| Formula | Space group | System | Method | Result |
|---|---|---|---|---|
| Ce<sub>4</sub>NS<sub>3</sub>Cl<sub>3</sub>(100) | Cmc2<sub>1</sub> | outermost layer Cl (out of CeSCl), subsurface CeS (out of CeSCl) and Ce<sub>2</sub>NSCl | r2SCAN | occupied surface-state level above the bulk VBM 0.21 eV; scalar surface stress ½ Tr f (positive if tensile) 0.1 N/m |
| hexagonal Y2O2S | P-3m1 | (01-11) surface, ending in O over Y | r2SCAN | occupied surface-state level above the bulk VBM 0.22 eV; scalar surface stress ½ Tr f (positive if tensile) 1.8 N/m |
| wurtzite-derived beryllium silicon nitride(100) | - | outermost layer BeSiN<sub>2</sub>, subsurface BeSiN<sub>2</sub> | r2SCAN | occupied surface-state level above the bulk VBM 0.94 eV; depth of empty surface states below the conduction band minimum 2.02 eV; scalar surface stress ½ Tr f (positive if tensile) -1.6 N/m |
| FeAl<sub>2</sub>F<sub>9</sub>(0001) | P-3m1 | outermost layer a half-occupied layer of F, subsurface Al | r²SCAN+U | occupied surface-state level above the bulk VBM 1.19 eV; depth of empty surface states below the conduction band minimum 0.22 eV; scalar surface stress ½ Tr f (positive if tensile) -1.0 N/m |
| RbY<sub>3</sub>F<sub>10</sub>(110) | Fm-3m | outermost layer F (out of 5 F), subsurface 2 F, 2 Y, 4 F (out of 5 F) and Rb<sub>2</sub>Y<sub>2</sub>F<sub>6</sub> | r2SCAN | occupied surface-state level above the bulk VBM 0.21 eV; depth of empty surface states below the conduction band minimum 0.75 eV; scalar surface stress ½ Tr f (positive if tensile) 1.0 N/m |
| Gd<sub>4</sub>Hf<sub>3</sub>O<sub>12</sub>(111) | P-1 | outermost layer O, subsurface O and O | r2SCAN | occupied surface-state level above the bulk VBM 0.30 eV; depth of empty surface states below the conduction band minimum 0.17 eV; scalar surface stress ½ Tr f (positive if tensile) 3.1 N/m |
| AgAl<sub>5</sub>S<sub>8</sub>(110) | F-43m | outermost layer S (out of AlS<sub>2</sub>), subsurface AlS (out of AlS<sub>2</sub>) and AgAl<sub>3</sub>S<sub>4</sub> | r2SCAN | occupied surface-state level above the bulk VBM 0.10 eV; scalar surface stress ½ Tr f (positive if tensile) 0.9 N/m |
| RhBO<sub>3</sub>(0001) | R-3c | outermost layer a half-occupied layer of Rh, subsurface BO<sub>3</sub> | r2SCAN | occupied surface-state level above the bulk VBM 0.20 eV; depth of empty surface states below the conduction band minimum 1.10 eV; scalar surface stress ½ Tr f (positive if tensile) -2.3 N/m |